Computed values

Task: estimate the r2SCAN result for tetragonal MoPt<sub>14</sub>Zn in P4/mmm.
Answer: energy of formation -0.2 eV per atom

Q: What does r2SCAN give for La5Si2Bi in I4/mcm?
A: The energy of formation is -0.8 eV per atom.

Q: What does r2SCAN give for BaAsO2Cl in Cmcm?
A: The energy of formation is -2.2 eV per atom.

Task: estimate the r2SCAN+U+rVV10 result for orthorhombic Na<sub>2</sub>MnCl<sub>5</sub> in Cmcm.
Answer: energy of formation -1.6 eV per atom